- BeGeAsP (Pm, No. 6), neutral V_P defect (next to 3 Be and 1 Ge), 32-atom simulation cell: DFT (PBE) electronic density of states near the Fermi level (within about 0.4 eV) 0.117 states/eV per atom
- TiCo (P4/mmm, No. 123): DFT (PBEsol) electronic density of states near the Fermi level (within about 0.4 eV) 1.072 states/eV per atom, spin polarisation of the electronic states near the Fermi level 14.02 %, largest atomic spin magnetic moment 0.667 μ_B
- Hf3P2 (Pnma), neutral O interstitial, 40-atom cell: DFT (PBEsol) electronic density of states near the Fermi level (within about 0.4 eV) 0.447 states/eV per atom
- delafossite PdCoO2 (R-3m), Sb substituting for Co, 1 in 7: DFT (PBE) electronic density of states near the Fermi level (within about 0.4 eV) 0.412 states/eV per atom